r2SCAN+SOC run on (0 0 1)-oriented Rb2PdN2O4Cl2 surface [Cmce], 11.6 Å thick layer finished: VBM depth below vacuum = 6.24 eV